DFT results

m-HfO$_{2}$, La–W defect pair ($\mathrm{La_{Hf}}$–$\mathrm{W_{Hf}}$), charge -2, spin 3/2, about C1 symmetry, nucleus: W with 6 O at 2.03 to 2.20 Å, part of the defect and with the most spin; DFT-HSE06; spin-up minus spin-down electron count in the atom's Voronoi cell: 2.239 electrons; PAW-sphere s spin population of the atom: 0.105 electrons; spin-up minus spin-down p occupation in the atom's PAW sphere: 0.005 electrons; d contribution to the site's PAW-sphere spin magnetisation: 2.097 electrons; f-orbital spin population in the atom's PAW sphere: 0.002 electrons
cubic GaAs, Ga–N defect pair ($\mathrm{Ga_{As}}$–$\mathrm{N_{As}}$), charge +1, spin 1/2, about C1 symmetry, nucleus: Ga with 3 Ga at 2.46 to 2.56 Å, part of the defect and with the most spin; r2SCAN on HSE06 geometries; spin-up minus spin-down electron count in the atom's Voronoi cell: 0.236 electrons